First-principles data

InMnVF6 (P312); PBEsol+DMFT; maximum long-time d-shell magnetic moment in the paramagnetic phase 4.914 Bohr magnetons; highest instantaneous on-site magnetic moment of the d electrons 4.923 Bohr magnetons
CoPt(110) surface (I41/amd), thickness t = 9.2 Å; PBEsol+DMFT; maximum long-time d-shell magnetic moment in the paramagnetic phase 1.782 Bohr magnetons; highest instantaneous on-site magnetic moment of the d electrons 1.965 Bohr magnetons
RuSn2 (I4/mcm), iron on the ruthenium site, 12.5% Fe-doped; PBEsol+DMFT; maximum long-time d-shell magnetic moment in the paramagnetic phase 2.203 Bohr magnetons; highest instantaneous on-site magnetic moment of the d electrons 2.498 Bohr magnetons
LiVF4 (Cmmm); PBEsol+DMFT; maximum long-time d-shell magnetic moment in the paramagnetic phase 1.967 Bohr magnetons; highest instantaneous on-site magnetic moment of the d electrons 2.085 Bohr magnetons